Simulation summary

Within r2SCAN+D3(BJ)-ATM+SOC, Ca4TeSBr2 (P2/m) is found to have an electronic DOS in a window of about ±0.4 eV centered on the Fermi energy of 0.452 states/eV per atom.